Within PBEsol, FeNiB2 [Pmn21] (remark: doubtful) is found to have a density of states within about 0.2 eV of the Fermi energy of 0.385 states/eV per atom.
A (110) slab of B2 ZnCu (10.5-Å-thick slab) was studied in PBEsol, where its density of states within about 0.2 eV of the Fermi energy equals 0.305 states/eV per atom.
A sheet of Ti4S4TeSe3 [P3m1] (2 layers) was studied in r²SCAN+D3(BJ)-ATM+SOC, where its density of states within about 0.2 eV of the Fermi energy equals 0.226 states/eV per atom.
Within AM05, a (0001) slab of D019 Co3W (6.1-Å-thick slab) is found to have a density of states within about 0.2 eV of the Fermi energy of 1.100 states/eV per atom, a spin polarization near the Fermi level of -56.23 % and a maximum local spin moment of 0.717 μ_B.
A two-dimensional structure of RuOCl2 [Immm] (3-layer slab) was studied in LDA, where its density of states within about 0.2 eV of the Fermi energy equals 0.252 states/eV per atom.
A (010) slab of FeB-type NiY (6.1-Å-thick slab) was studied in PBEsol, where its density of states within about 0.2 eV of the Fermi energy equals 0.657 states/eV per atom.
Within PBE, a (010) slab of Zr2HfCN2 [Immm] (9.2-Å-thick slab) is found to have a density of states within about 0.2 eV of the Fermi energy of 0.243 states/eV per atom.
A (110) slab of CsCl-type AlNi (6.1-Å-thick slab) was studied in PBE, where its density of states within about 0.2 eV of the Fermi energy equals 0.505 states/eV per atom.